r2SCAN+rVV10 run on clean Re(0001), reaction AlMe3 → AlMe2* + Me* (dissociative adsorption), 1.05 nm² supercell finished: Bader charge on the reacting Al atom in the transition state = 2.25 e, Bader charge on the reacting C atom in the transition state = -0.51 e
r2SCAN+rVV10 run on 2×2-reconstructed AlN(0001) with N adatoms and H termination outside the reaction site, reaction OH* + H* → H2O(g) (recombinative desorption) at an adatom and the nearest rest atom (N-H and Al-OH), 1.00 nm² supercell (remark: the saddle may be that of another motion) finished: Bader charge on the reacting Al atom in the transition state = 2.52 e, Bader charge on the reacting N atom in the transition state = -2.33 e, Bader charge on the reacting H atom in the transition state = 0.64 e, Bader charge on the reacting O atom in the transition state = -1.35 e
r2SCAN+rVV10 run on otherwise adsorbate-free AlAs(110), reaction H* + H* → H2(g) (recombinative desorption) at two top atoms that face each other across a trough (Al-H and As-H), cell area 1.36 nm² (remark: charges from the smooth valence density) finished: net Bader charge of the reacting Al at the TS = 1.99 e, net Bader charge of the reacting As at the TS = -1.52 e